PBEsol gives Pb₄SSe₃ [Pm3̄m, #221] a transverse sound velocity v_t of the polycrystalline aggregate of 1.914 km s⁻¹ and a Debye temperature from elastic constants of 209.2 K. PBEsol gives Al₄AsP₃ [P4̄m2, #115] a transverse sound velocity v_t of the polycrystalline aggregate of 4.032 km s⁻¹ and a Debye temperature from elastic constants of 484.0 K. r²SCAN gives AlBPSb [P3m1, #156] a transverse sound velocity v_t of the polycrystalline aggregate of 3.978 km s⁻¹ and a Debye temperature from elastic constants of 486.6 K. PBEsol gives B₈YZr₃ [P6/mmm, #191] a transverse sound velocity v_t of the polycrystalline aggregate of 6.156 km s⁻¹ and a Debye temperature from elastic constants of 918.3 K. PET-OMAD-S (machine-learned potential) predicts that AuPt [P4/mmm, #123] has a transverse sound velocity v_t of the polycrystalline aggregate of 1.281 km s⁻¹ and a Debye temperature from elastic constants of 172.4 K. Measurements on SiC (P63mc) find a Debye temperature of 1200 K (6H, 300 K). Measurements on SiC (phase not stated) find a transverse speed of sound of 7220 m/s (ceramic, sintered plate, average of nine points, ultrasonic pulse-echo). PET-OMAD-S (machine-learned potential) gives 6H-SiC [P63mc] a transverse sound velocity v_t of the polycrystalline aggregate of 7.394 km s⁻¹ and a Debye temperature from elastic constants of 1112 K. PBEsol gives BaHgO2 [R-3m] (-0.5% biaxial strain in the (0001) plane) a transverse sound velocity v_t of the polycrystalline aggregate of 1.335 km s⁻¹ and a Debye temperature from elastic constants of 157.6 K. PBE predicts that Cl₄CsK₃ [Pm3̄m, #221] has a transverse sound velocity v_t of the polycrystalline aggregate of 1.882 km s⁻¹ and a Debye temperature from elastic constants of 189.3 K. PBEsol gives AlCu₃In₂O₆ [C2/m, #12] a transverse sound velocity v_t of the polycrystalline aggregate of 2.852 km s⁻¹ and a Debye temperature from elastic constants of 413.1 K. PET-OMAD-S (machine-learned potential) predicts that B₆Sc₂Ti [R3̄m, #166] has a transverse sound velocity v_t of the polycrystalline aggregate of 7.073 km s⁻¹ and a Debye temperature from elastic constants of 1097 K. PET-OMAD-S (machine-learned potential) predicts that AgCl₄Li₃ [Pm3̄m, #221] has a transverse sound velocity v_t of the polycrystalline aggregate of 2.270 km s⁻¹ and a Debye temperature from elastic constants of 289.0 K. PET-OMAD-S (machine-learned potential) gives Ca₃CdTl₂ [P3̄m1, #164] a transverse sound velocity v_t of the polycrystalline aggregate of 1.819 km s⁻¹ and a Debye temperature from elastic constants of 199.2 K.